DFT results

r2SCAN+rVV10 gives Rh(001) on La-ended La2SiO5(010) (X1 oxyorthosilicate structure) a metal–substrate distance of 1.99 Å. r2SCAN+rVV10 predicts that Sr(111) on C(001) (diamond structure) has a metal–substrate distance of 1.81 Å. r2SCAN+rVV10 gives Ag(001) bonded to β-gallia-structured Ga2O3(100) a metal–substrate distance of 2.54 Å. r2SCAN+rVV10 predicts that Au(001) bonded to CeO2(110) has a metal–substrate distance of 2.44 Å. r2SCAN+rVV10 gives Au(001) bonded to β-gallia-structured Ga2O3(100) a metal–substrate distance of 2.59 Å. r2SCAN+rVV10 predicts that Ti(0001) bonded to Ti-terminated Ti3SiC2(0001) has a metal–substrate distance of 2.53 Å. r2SCAN+rVV10 predicts that In(101) bonded to PbWO4(001) has a metal–substrate distance of 2.61 Å. r2SCAN+rVV10 predicts that Pd(001) bonded to LiF(110) has a metal–substrate distance of 2.40 Å. r2SCAN+rVV10 predicts that Cr(110) bonded to CaMoO4(112) has a metal–substrate distance of 1.12 Å. r2SCAN+rVV10 predicts that Li(110) on PtSi(111) (MnP structure) has a metal–substrate distance of 1.07 Å. r2SCAN+rVV10 predicts that CuPd(110) bonded to YOF(0001) has a metal–substrate distance of 2.38 Å. r2SCAN+rVV10 predicts that Sb(0001) bonded to NbN(110) has a metal–substrate distance of 2.50 Å. r2SCAN+rVV10 gives Ru(0001) bonded to LiTaO3(11−20) a metal–substrate distance of 1.66 Å. r2SCAN+rVV10 gives Pd(111) bonded to TiSi(210) a metal–substrate distance of 1.72 Å. r2SCAN+rVV10 predicts that Re(0001) bonded to GaPO4(01−12) has a metal–substrate distance of 1.78 Å. r2SCAN+rVV10 predicts that Ru(0001) bonded to rutile-structured GeO2(110) has a metal–substrate distance of 1.91 Å. r2SCAN+rVV10 predicts that Os(0001) bonded to YTaO4(010) has a metal–substrate distance of 2.13 Å. r2SCAN+rVV10 predicts that Ni(111) bonded to ScB2(10−11) has a metal–substrate distance of 1.69 Å. r2SCAN+rVV10 gives Mo(110) bonded to α-silicon nitride-structured Si3N4(0001) a metal–substrate distance of 1.50 Å. r2SCAN+rVV10 predicts that Au(111) bonded to PbWO4(101) has a metal–substrate distance of 2.56 Å. r2SCAN+rVV10 predicts that Ni(001) on V2O5(001) (shcherbinaite structure) has a metal–substrate distance of 1.37 Å. r2SCAN+rVV10 predicts that Ni(111) bonded to Ca-terminated CaSnO3(010) has a metal–substrate distance of 2.19 Å. r2SCAN+rVV10 predicts that In(101) on ZrC(110) (rock salt structure) has a metal–substrate distance of 2.15 Å. r2SCAN+rVV10 gives Ag(111) bonded to AlF3(01−12) a metal–substrate distance of 2.40 Å.